Simulation summary

formula & space group & system & theory & remark & result \\
\hline
Rh2YLaGe4 & C2/m, monoclinic & neutral vacancy on the Rh sublattice (VRh), pure-element reservoirs, 32-atom supercell & HSE06 & doubtful: it includes the strain energy of another functional's geometry & formation energy 2.94 eV \\
ZnFr2Se2 & Ibam, orthorhombic & Ga on the Zn site (GaZn), 1 out of 6 & HSE06 & - & calculated widest gap near the Fermi level 1.928 eV; calculated gap between filled and empty levels 0.238 eV; net spin moment of the cell 1 μB; largest spin moment on one atom 0.230 μB \\
GaRaAs & P3m1, trigonal & - & GGA-PBEsol & - & volume 29.3 Å³ per atom \\
Pt5SSe5Te4 & P3m1 & Bi substituting for Se (site 2 of 5), 1 in 15 & rev-vdW-DF2 & - & density of states within about 0.4 eV of the Fermi level 0.327 states/eV per atom \\
Al2NiTi(11-20) slab & P3m1, trigonal & film thickness 8.4 Å & HISS & - & density of states within about 0.2 eV of the Fermi level 0.451 states/eV per atom \\
CrCaNaH6 & F-43m, cubic & neutral vacancy on the Cr sublattice (VCr), pure-element reservoirs, 36-atom supercell & rMS-RPBEl & doubtful: it includes the strain energy of another functional's geometry & formation energy 2.60 eV \\
W3Ta4Ti4 & C2/m, monoclinic & - & MACE-MPA-0 (machine-learned potential) & - & shear modulus (Hill average) 51.91 GPa; Young's modulus (Hill average) 141.6 GPa; Poisson's ratio (Hill average) 0.364; longitudinal speed of sound in a polycrystal 4.317 km/s; transverse speed of sound in a polycrystal 1.998 km/s; elastic Debye temperature 260.5 K \\
L10 CuAu(101) slab & - & film thickness 19.9 Å & r²SCAN & - & surface energy 1.07 J/m² \\
Co3WTi4(110) slab & P4/mmm, tetragonal & film thickness 6.4 Å & HSE06 & - & density of states within about 0.2 eV of the Fermi level 0.613 states/eV per atom \\
InAg8(001) slab & I4/mmm, tetragonal & film thickness 6.2 Å & HSE06 & doubtful & density of states within about 0.2 eV of the Fermi level 0.248 states/eV per atom \\
Na3HS2O8 & P21/c & N substituting for O (site 2 of 8), 1 in 32 & HSE06 & - & calculated widest gap near the Fermi level 3.976 eV; calculated gap between filled and empty levels 2.934 eV; net spin moment of the cell 1 μB; largest spin moment on one atom 0.302 μB \\
Zn2Hg3Mg2Te7 & P1, triclinic & In on the Zn site (InZn) (site 1 of 2), 1 out of 4 & GGA-PBEsol & - & calculated widest gap near the Fermi level 0.300 eV; calculated gap between filled and empty levels 0.000 eV \\
V6Mo & R-3 & (11-20) surface, 5.6 Å film & SCAN+rVV10 & - & work function 4.32 eV \\
HgBi2 & P-3m1 & - & r2SCAN+D3(BJ)+SOC & doubtful & mean Fermi velocity 5.451 10⁵ m/s \\
Mo2GaC MAX phase & P63/mmc & Cr substituting for Ga, 1 in 8 & r²SCAN & - & lattice constant a 3.039 Å; lattice constant c 13.26 Å; mean distance from the doped site to its 12 nearest neighbours 2.929 Å; change in volume per atom -0.108 % \\
AlRu3NbTi(010) slab & Amm2, orthorhombic & film thickness 4.3 Å & vdW-DF-cx & - & density of states within about 0.2 eV of the Fermi level 0.702 states/eV per atom \\
NbTa3B4 & Pm-3m, cubic & - & HSE06 & - & formation energy -0.77 eV per atom \\
Ga3Ba2Si & Fmmm, orthorhombic & Al on the Si site (AlSi), 1 out of 4 & HISS & - & density of states within about 0.4 eV of the Fermi level 0.355 states/eV per atom \\
Co4Y2Si3P & P4mm, tetragonal & - & r²SCAN & - & density of states within about 0.4 eV of the Fermi level 0.524 states/eV per atom; spin polarisation near the Fermi level 12.62 %; largest spin moment on one atom 0.678 μB \\
Sn2Ni3Sb2(010) slab & Cm, monoclinic & film thickness 6.0 Å & MACE-MPA-0 (machine-learned potential) & - & surface energy 0.84 J/m² \\
TiMn4Al & F-43m & - & vdW-DF2 & - & density of states within about 0.4 eV of the Fermi level 1.263 states/eV per atom \\
Cr3Si-type V3Ge & - & - & HSE06 & - & density of states within about 0.4 eV of the Fermi level 0.893 states/eV per atom \\
HoOH(110) slab & F-43m, cubic & film thickness 5.5 Å & HSE06 & - & largest spin moment on one atom 3.941 μB \\
MoTaN & P4/nmm, tetragonal & In on the Mo site (InMo), 1 out of 8 & HSE06 & - & density of states within about 0.4 eV of the Fermi level 0.240 states/eV per atom \\
Ti3Pb2O8 & P-1, triclinic & Sb on the Pb site (SbPb), 1 out of 4 & vdW-DF-cx & - & net spin moment of the cell 0.994 μB; largest spin moment on one atom 0.509 μB \\
LaVOSe2 & C2/m & (010) surface, 7.8 Å film & HSE06 & - & calculated band gap 1.18 eV \\
Ag2Sc2C & - & film, in (11-20) orientation,, ~10 Å thick, indexed on the ordered crystal's axes, outermost Sc replaced by Lu & GGA-PBEsol & - & mean distance to the nearest neighbour 2.402 Å; height between the outermost atoms 8.387 Å; distance from a replaced site to the nearest atom of the rest of the film 2.215 Å \\
Ti2MoWAg6Al6 & Fmmm & - & EAM (force field) & - & volume 17.2 Å³ per atom \\
Cu4Ag4PtRu5 & P-1, triclinic & - & r²SCAN & - & longitudinal speed of sound in a polycrystal 4.793 km/s; transverse speed of sound in a polycrystal 2.447 km/s; elastic Debye temperature 336.3 K \\
orthorhombic mercury monoxide & - & Bi on the Hg site (BiHg), 1 out of 16 & MS-PBEl & doubtful: it includes the strain energy of another functional's geometry & substitution energy -0.49 eV \\
GdSeO3Cl & Pnma & (010) surface, 3.5 Å film & BEEF-vdW & - & net magnetic moment 1.17 μB per atom \\
cubic rubidium hexafluorotitanate(IV) & - & S on the F site (SF), 1 out of 24 & HSE06 & doubtful: the result may have an error that comes from the set-up or the analysis & largest spin moment on one atom 0.680 μB \\